Within r2SCAN-D4//ωB97X-D3(BJ), the gas-phase dissociative electron attachment e⁻ + TaF4(SMe) → TaF3(SMe) + F⁻ (remark: not checked against measurements) is found to have a thermochemical threshold energy at 0 K of 2.76 eV.